GGA-PBEsol gives the band of the symmetric C-H stretch of CH2 bonded to two C (mixed with the C-H stretch of CH2 bonded to two C; one mode per cell) at the reacting site after the step O-H* + Ir(MeCp)(chd) → O-Ir(chd)* + MeCpH (chd = 1,3-cyclohexadiene) on (101) surface of α-cristobalite SiO2 with 4.9 Q³ silanols/nm² (cell covering 1.6 square nanometres) (remark: such values missed their lab check in r2SCAN+rVV10; the product may have lower forms) a band position (harmonic approximation) of 2935 cm⁻¹.